Q: What does MS0 give for NbPt₄Se₈Te₂ (space group P3m1, trigonal)?
A: The computed band gap E_g is 0.00 eV.